[r2SCAN ΔSCF on r2SCAN+rVV10 geometries] AlN(0001), with three F for every four top Al atoms, surface Al atom (bonded to F and 3 N; 1.7 Å below the adsorbate-free surface's top heavy atom) beside intact adsorbed GaMe3, coverage 1.00 per nm² (remark: its lab check passed, but had no case like this; the slab has an unscreened polarization field; at best metastable, as a reacted form is lower; a bond of the surface opens): final-state component of the Al 2p3/2 CLS (referenced to the substrate line) = 0.40 eV